Simulation summary

diamond (C), Mn_i center, charge state +1 | HSE06 (remark: from a small supercell, whose images affect the defect strongly) | on-site force constant of Mn along the softest direction: 60.0 eV/Å² | on-site IFC of Mn (intermediate axis): 65.2 eV/Å² | on-site spring constant k_max of manganese in the direction of greatest stiffness: 65.2 eV/Å²
baddeleyite-type HfO2, (V_O–Zr_Hf) defect complex, O sublattice position coordinated by 3 Hf atoms, mean separation 2.08 Å, total spin magnetization 0 μB (charge state +2), 1 μB (charge state +1) | r2SCAN (remark: such energies were too low in their lab check) | vertical emission energy for radiative electron capture at charge state +2: 0.68 eV | E_abs for electron photoemission to the conduction band from q = +1 (vertical): 2.95 eV
two-step (AB) thermal ALD of Ir on single-crystal Ir(111), A = IrCl(CO)3, B = H2O, doses: 10 Pa for 2 s then 100 Pa for 10 s, with 5 s purges | a mean-field microkinetic model on r2SCAN+rVV10//rev-vdW-DF2 (worse than guessing on published processes) (remark: this model missed its lab check; the model has no sink for the precursor's carbon, so any that stays limits growth; no growth of Ir; that may be false, as this functional puts deposition too far uphill) | net per-cycle Ir growth at 200 °C: 0.015 atoms/nm²
scission of a ring bond in cyclo[CCCHCHCHCH]*, yielding CCHCHCHCHC*, on Ru(10-11) | RPBE//rev-vdW-DF2 (remark: not checked against measurements) | ΔEr (each adsorbed species calculated separately): -0.54 eV
gaseous WOCl⁺, triplet, cation of: chlorooxotungsten | B2GP-PLYP-D3(BJ)//ωB97X-D3(BJ) (remark: the singlet is spin-contaminated, so the true gap is probably about twice this) | singlet–triplet splitting ΔEST (singlet minus triplet, no ZPE): 0.28 eV
gaseous Ru(Me-amd), name: (N,N'-dimethylacetamidinato)ruthenium | ωB97M-V//ωB97X-D3(BJ) | Ru 5s contribution to the orbital occupied by the extra electron at the optimized anion geometry: 71 % | N 2p contribution to the orbital occupied by the extra electron at the optimized anion geometry: 5 % | excess-electron orbital weight outside the occupied free-atom shells (relaxed anion): 18 % | rms radius of the anion orbital holding the extra electron after geometry relaxation: 2.5 Å
clean AlN(10-10), N atom (in C6H18HfN3; bonded to 2 C and Hf) of the adsorbed product of the step Hf(NMe2)4 → Hf(NMe2)3* + NMe2*, coverage = 1.08/nm2 | r2SCAN+rVV10 (remark: the product may have lower forms) | length of the shortest nitrogen–carbon bond: 1.44 Å | longest N-C bond distance: 1.45 Å | d(N–Hf): 2.06 Å | z coordinate relative to the highest non-hydrogen atom of the slab without adsorbate: 3.8 Å
neutral Co atom interacting with a neutral Kr atom in vacuum, spin-polarized (unrestricted), lowest state found | scalar-relativistic r2SCAN | ⟨S²⟩ value at R = 2 Å: 3.76 | ⟨S²⟩ value at R = 2.2 Å: 3.76 | ⟨S²⟩ value at R = 2.4 Å: 3.76 | ⟨S²⟩ value at R = 2.6 Å: 3.76 | ⟨S²⟩ value at R = 2.8 Å: 3.76
Ta(NtBu)(NEt2)3 adsorbed on Si(100)-(2×1), with one OH and one H on each dimer, and every OH on the same side of the row, coverage 0.42 per nm², reacted: TaC16H40N4 (with H from the surface, on O) | rev-vdW-DF2//r2SCAN+rVV10 (remark: not checked against measurements; other products may be lower) | reactive adsorption energy E_ads vs. gas-phase adsorbate (more negative = stronger binding): -1.82 eV
*SiH2CH3 → *SiHCH3 + *H over Mo(110) | RPBE//rev-vdW-DF2 | activation energy (Ea) relative to the adsorbed reactant state: 0.07 eV
bare Cu(111), reaction HfCp(NMe2)3 → C11H22HfN3* + H* (by C-H scission; HfCp(NMe2)3 = (cyclopentadienyl)tris(dimethylamido)hafnium) at a full inhibitor layer of butanethiol (bound by BuSH → C4H9S* + ½ H2; 6.1 per nm²), 1.48 nm² cell, gas at 10 Pa | transition-state theory on optB88-vdW//r2SCAN+rVV10 (remark: not checked against measurements; a surface atom is drawn up, over an unknown barrier; from a constrained structure, not a true saddle; with estimated vibrations) | log10 k_fwd (k_fwd in s⁻¹, adsorbed reactant) at 250 °C: -25.6
gas-phase dissociation NbEtF4 → NbEtF3 + F | ωB97M-V//ωB97X-D3(BJ) (remark: not checked against measurements) | BDE(0 K): 5.32 eV
reaction of adsorbed Rh(CH2CHCH2) with adsorbed H to give adsorbed Rh and adsorbed CH3CHCH2 on the (111) surface of rhodium | optB88-vdW//rev-vdW-DF2 (remark: this method puts whole depositions too far uphill) | ΔEr (each adsorbed species calculated separately): 0.48 eV
antimony adatom on free-standing single-layer 1T-ZrSe2 | r2SCAN+rVV10 | equilibrium charge state at midgap: 1 e
low quartz (SiO2), C_i center, charge -1, spin 1/2, about C1 symmetry, nucleus: O with 1 C at 1.33 Å and 1 Si at 1.84 Å, part of the defect, 1.33 Å from the atom with the most spin | r2SCAN on HSE06 geometries (remark: the sign means little, as η is near 1) | eQV_zz/h at the ¹⁷O nucleus: -9.45 MHz
nitrogen incorporated in place of oxygen in an amorphous oxide of In, Ga and Zn in the atomic ratio 10:1:1, O site originally coordinated by four In atoms at 2.09, 2.15, 2.26 and 2.42 Å | HISS (remark: a learned potential made the glass; not checked against measurements, and a related check on crystals missed; a single hole may be bound too weakly; one site in one model; includes a lasting rearrangement of the glass) | effective correlation energy U_eff: -0.35 eV
C-type Y2O3, V_O center, charge +1, spin 1/2, about C1 symmetry, nucleus: Y with 5 O at 2.21 to 2.31 Å, with the most spin | HSE06 (remark: hardly checked against measurements for such a metal; the orbital term is left out, and may be large; the isotropic part lacks core polarization) | isotropic hyperfine constant a of yttrium-89: -60.5 MHz | anisotropic ⁸⁹Y hyperfine parameter b (A∥ = a + 2b): -6.19 MHz
OSG (SiCOH) with one methyl group per three Si atoms (modeled as Si30C10O55H30), one NH3 molecule, guest stationary in the most stable position of one cell, its centre 2.8 Å from the nearest atom of the empty glass, nearest guest–host pair H–O at 2.44 Å | r2SCAN+rVV10 (remark: the glass is a bond-switching model) | guest harm. vib. freq. (highest, glass fixed): 3560 cm^-1 | 2nd largest harmonic wavenumber of the guest species with the host immobilized: 3550 cm^-1 | 3rd highest guest harmonic frequency in the frozen-host approximation: 3430 cm^-1 | 4th highest harmonic frequency of the guest (host atoms fixed): 1640 cm^-1 | 5th highest harmonic frequency of the guest (host atoms fixed): 1640 cm^-1 | 6th highest harmonic frequency of the guest (host atoms fixed): 1070 cm^-1
aqueous-phase [TiO(C2H3O2)(OH)2(H2O)2]−, distorted octahedral, singlet, ligand bound by 1 carboxyl O; ligand, in any protonation state: acetate | ωB97M-V/SMD//B3LYP-D4 with no outer waters | Wiberg bond index between Ti and the carboxyl O of the ligand: 0.37 | WBI for the terminal Ti–oxo bond: 1.82 | min. Ti–O(hydroxo) Wiberg bond order (WBO): 0.72 | largest Ti–hydroxide Wiberg bond order: 0.76 | lowest Ti–OH2 Wiberg bond index: 0.11 | highest WBI among the Ti–H2O bonds: 0.25
gas-phase dissociation Zr(NMe2)(OH)3⁺ → Zr(NMe2)(OH)2 + OH⁺ | ωB97M-V//ωB97X-D3(BJ) (remark: not checked against measurements) | energy of dissociation at 0 K: 10.99 eV
gas-phase reaction SbH2(NEtMe) → SbH3 + MeN=CHMe | transition-state theory on ωB97M(2)//PBE0-D3(BJ) (remark: not checked against measurements) | log10 of the high-pressure-limit unimolecular rate constant k∞ in s⁻¹ at 200 °C: -16.4 | log10 of the high-pressure-limit unimolecular rate constant k∞ in s⁻¹ at 300 °C: -11.1 | log10 of the high-pressure-limit unimolecular rate constant k∞ in s⁻¹ at 400 °C: -7.4
reaction TaCl5(g) + 9/2 SiH4(g) → TaSi2(s) + 5/2 SiCl2(g) + 9 H2(g) | r2SCAN+rVV10//rev-vdW-DF2 (remark: this method missed its lab check, putting depositions too far uphill) | reaction energy (electronic): 2.57 eV | Gibbs reaction energy at 200 °C, all gases at 1 bar each: -1.20 eV | Gibbs reaction energy at 300 °C, all gases at 1 bar each: -1.91 eV | Gibbs reaction energy at 400 °C, all gases at 1 bar each: -2.63 eV
clean Si(001)-2×1, with its top layer of As, reaction In (adatom) + As (top layer) → In (top layer) + As (adatom) (incorporation of an adatom), 2.36 nm² cell | r2SCAN+rVV10 | average In adatom–substrate bond length: 2.92 Å | mean indium–host bond length with indium in the outermost layer: 2.70 Å
gaseous Ru(CO)4(NCMe)⁺, doublet, cation of: (acetonitrile)tetracarbonylruthenium | ωB97X-D3(BJ) | highest CO ligand spin population (Hirshfeld): 0.08 | Hirshfeld spin population on the acetonitrile ligand: 0.04
gaseous 1-ethylcyclopentadiene (EtCpH), C atom (bonded to H and 2 C; C-C 1.35 to 1.46 Å; the lower in binding energy of 2 such), free molecule | HSE06 ΔSCF on r2SCAN+rVV10 geometries | C 1s XPS binding energy on the vacuum scale with single-line experimental calibration: 289.88 eV | EB(C 1s) − EB(C 1s of C bonded to 4 H in gas-phase CH4): -0.96 eV
Co(CO)3 on CoSi2(111) with Si termination and an Co precoverage of 2.7 per nm², surface cell area 1.12 nm² | r2SCAN+rVV10//rev-vdW-DF2 (remark: the same calculation in rev-vdW-DF2 missed its lab check on clean surfaces) | formation energy relative to Co(s), CH4(g), H2O(g) and H2(g): 4.52 eV
Ga_Sn point defect in unsupported puckered 2D SnS | r2SCAN+rVV10 (remark: a lower bound, as the guest's own compounds aren't counted; not checked against measurements) | E^f[D^0] at the Sn-rich limit, with solid Ga as the Ga reservoir: 0.53 eV | E^f[D^0] at the S-rich limit, with solid Ga as the Ga reservoir: -0.24 eV
dissociation of Mo(HF)NF2* into MoNF2* and HF* on Mo/N-terminated β-Mo2N(001) | harmonic transition-state theory on rev-vdW-DF2 (remark: this method missed its lab check on barriers; a lower minimum than the products' lies just after the saddle) | common logarithm of the rate constant of the back reaction in s⁻¹ per site, at 300 °C and unit coverages: 10.7
oxygen vacancy near the a-HfO2/a-SiO2 interface, d = 0.3 Å from interface 1 into a-HfO2, first shell 1 Hf / 1 Si | HSE06 (remark: one site in one model; a lower structure may be missing; this method missed its lab check) | U_eff = E(q+1) + E(q−1) − 2E(q) at q = +1: -1.66 eV
Si4O5N2 (amorphous), one NH3 molecule, transition state with closest guest–host pair H···O at 1.96 Å, in one cell's bottleneck centred 2.31 Å from the nearest atom of the glass without the guest | r2SCAN+rVV10 (remark: a learned potential made the glass; one of the path's saddles is unconfirmed, so the barrier may be too low) | 7th highest harmonic frequency of the guest (host atoms fixed): 480 cm^-1 | 8th highest harmonic frequency of the guest (host atoms fixed): 320 cm^-1 | 9th highest harmonic frequency of the guest (host atoms fixed): 300 cm^-1 | 10th highest harmonic frequency of the guest (host atoms fixed): 260 cm^-1 | 11th highest harmonic frequency of the guest (host atoms fixed): 190 cm^-1
clean Ru(0001) vs. methylated amorphous SiO2 as a proxy for SiOCH, with Si-CH3 and OH densities of 2.8 and 1.4 nm⁻², initial uptake of tricarbonyl(trimethylenemethane)ruthenium after the inhibitor iodoethane (100 Pa; a full layer wherever it stays), 10 Pa precursor partial pressure | transition-state theory on r2SCAN+rVV10 (no better than guessing on published processes) (remark: this method missed its lab check on sticking probabilities; first steps on ideal surfaces, not a film's selectivity; one patch of a glass that a learned potential made; the limits are for a further step that takes 1 s or no time; the slab may have a lower form; this approach missed its lab check on selectivity; uptake on Ru(0001) is rough; uptake on SiOCH may be too low) | lower bound on the base-10 logarithm of the uptake rate on Ru(0001) relative to SiOCH at 250 °C: -0.6 | lower bound on the base-10 logarithm of the uptake rate on Ru(0001) relative to SiOCH at 350 °C: -0.5 | upper limit of the common logarithm of the uptake rate on Ru(0001) divided by that on SiOCH, 250 °C: 0.8 | upper limit of the common logarithm of the uptake rate on Ru(0001) divided by that on SiOCH, 350 °C: 2.8
amorphous InGaZnO4 generated with a cooling rate of 3 K/ps, O atom (bonded to 1 In, 1 Ga and 1 Zn; 3.10 Å from the defect) at an O vacancy (charge 0; the missing O was bonded to 1 In, 1 Ga and 2 Zn; nearest metals Ga at 1.5 Å, Zn at 1.5 Å, In at 2.2 Å, Zn at 2.5 Å and Zn at 3.6 Å) | r2SCAN (remark: not checked against measurements; a learned potential made the glass; with the core hole its sign may differ) | O 1s XPS binding energy shift (initial-state approximation) referenced to the mean of all O sites in the defect-free film: -0.64 eV | initial-state contribution to the O 1s binding energy shift, referenced to the same atom with no defect present: 0.02 eV